DFT results

Crystal & Space group & System & Method & Calculated smallest direct gap [eV] \\
\hline
PbNb$_2$O$_6$ & R3, #146 & +1% biaxial strain in the (0001) plane, other dimensions held & HSE06@PBE & 4.557 \\